Measurements on V2O5 (Pmmn) find a static permittivity of 13.84. Calculations on α-V2O5 with r2SCAN meta-GGA (remark: doubtful: two programs disagree under PBEsol) yield a static εr of 16.6. With DFT (PBEsol), we obtain for Ga2MgSe4 (I-42m, No. 121) (remark: doubtful) a static εr of 10.1.